CoNi2Cu intermetallic (P4/mmm), (110) surface, 7.0 Å film | r2SCAN | surface energy per unit area: 2.35 J/m2
V4Pd intermetallic (Fmmm), (100) surface, 9.2 Å film | WC | density of electronic states g(E) within roughly 0.2 eV on either side of the Fermi level: 1.254 states/eV per atom